First-principles data

compound, symmetry, system, method, remark, result
the reaction CuO(acac)* → CuO* + acac* on Cu(111), -, acac: acetylacetonate, harmonic transition-state theory on r2SCAN+rVV10//rev-vdW-DF2, the same calculation in rev-vdW-DF2 missed its lab check on barriers; an earlier saddle may be higher, "log10 of the forward rate constant in s⁻¹ (200 °C) 4.2; log10 of the forward rate constant in s⁻¹ (300 °C) 5.8; log10 of the forward rate constant in s⁻¹ (400 °C) 7.0; log10 of the backward rate constant in s⁻¹ (300 °C, per site at unit coverages) 12.5"
interstitial N at the θ-CuAl2 (101)[010] symmetric tilt grain boundary, -, segregant areal density 1.08 nm^-2, r2SCAN, a lower structure of the clean boundary exists, "shortest N-Al distance 1.88 Å; expansion normal to the boundary, relative to the clean one 0.00 Å"
the reaction CHNH* → HCN* + H* on Mo(111), -, -, optB88-vdW//rev-vdW-DF2, the same calculation in rev-vdW-DF2 missed its lab check, activation barrier from the adsorbed reactant 0.92 eV
reaction Ti(N(CH3)2)3* → Ti(N(CH3)2)2* + N(CH3)2* on N/Ti-terminated TiN(100), -, -, optB88-vdW//rev-vdW-DF2, this method puts whole depositions too far uphill, reaction energy (each species adsorbed separately) 0.73 eV
clean C54-TiSi2(001) surface, -, "reaction Hf(NMe2)4 → C8H23HfN4* + H* (by C-H scission; Hf(NMe2)4 = tetrakis(dimethylamido)hafnium) at a full inhibitor layer of 3-hexyne (bound by hexyne → C6H9* + H*; 2.6 per nm²), cell footprint 1.57 nm², gas pressure set to 10 Pa", transition-state theory on r2SCAN+rVV10, "not checked against measurements; a product has no bond to the surface, and might desorb; assumes that the H is carried off; the slab has a lower form; with estimated vibrations", "log10 of the net rate per site in s⁻¹, ignoring competing reactions (150 °C) -20.7; log10 of the net rate per site in s⁻¹, ignoring competing reactions (250 °C) -18.1; log10 of the net rate per site in s⁻¹, ignoring competing reactions (350 °C) -16.4"
Au, Fm-3m, interstitial Cl, RPBE + defect scattering theory, -, residual resistivity in the dilute limit 7.15 μΩ cm per at.%
Σ9 (7 7 10)/(-1 -1 14)[1-10] asymmetric tilt grain boundary in bcc W, -, -, PBEsol, the same calculation in r2SCAN missed its lab check, grain boundary energy 2.794 J/m²
gas-phase CrS3 fragmenting into CrS2 and atomic sulfur, -, -, ωB97M-V//ωB97X-D3(BJ), "not checked against measurements; unsure, as CCSD(T) disagrees; spin-contaminated", bond dissociation energy at 0 K 2.84 eV
Si dangling bond (backed by three N) near the interface of SiO2 on Si3N4, -, distance from interface 1 into the amorphous Si3N4: 6.8 Å, r2SCAN, one site in one model; a nearby site is lower; a lower state of another sort isn't counted; the same calculation in HSE06 missed its lab check, effective correlation energy U (charge 0) -0.22 eV
amorphous Al2O3 with 7.2 OH/nm², -, "reaction C3H7Cl2OSi* + H* → C3H8Cl2OSi at a full inhibitor layer of trichloro(propyl)silane (bound by Si(nPr)Cl3 + H* → SiC3H7Cl2* + HCl; 2.7 per nm²), 1.11 nm² periodic slab model", optB88-vdW//r2SCAN+rVV10, r2SCAN+rVV10 missed its lab check on layers' densities and losses; one patch of a glass that a learned potential made; the slab has a lower form, activation barrier 0.66 eV; reaction energy (to the adsorbed products) 0.63 eV; reaction energy (to the separated products) 1.83 eV; desorption energy of the gaseous product 1.19 eV
gas-phase electron-impact dissociative ionization Co(CO)(NO)(PF3) + e⁻ → PF3⁺ + Co(CO)(NO) + 2e⁻, -, -, ωB97M-V//ωB97X-D3(BJ), not checked against measurements; spin-contaminated, thermochemical threshold energy at 0 K 12.54 eV
dissociation step *Ru(PF2)(PF3) → *Ru(PF2) + *PF3 on the (0001) facet of Ru, -, -, rev-vdW-DF2, this method missed its lab check, activation barrier from the adsorbed reactant 0.28 eV